First-principles data

I-42d CuInSe2(103) on I-42d CuAlTe2(103), fit 2
functional: r²SCAN+rVV10 with HSE06 band edges
remark: not checked against measurements
Ev(film) - Ev(substrate): -0.21 eV
Ec(film) - Ec(substrate): -1.58 eV

Al0.125Ga0.875As0.75Sb0.25/Ge on Ge(110)
functional: HSE06 + SOC
remark: this method failed a lab check: barrier for electrons
Ec(second layer) - Ec(first layer): -0.155 eV